Simulation summary

At the r²SCAN level, ordered HfW₀.₅Mo₀.₅Cr [C2/m] shows a ρ_calc of 12.57 g/cc, a mean distance to the closest neighbouring atom of 2.711 Å, a unit-cell parameter a of 8.950 Å, a unit-cell edge length b of 5.115 Å, a unit-cell parameter c of 5.273 Å and a β (conventional cell) of 125.8 degrees.
According to LDA, Hf1 Pt3 Si4 [Pm] has a calculated VBM–CBM gap of 0.00 eV.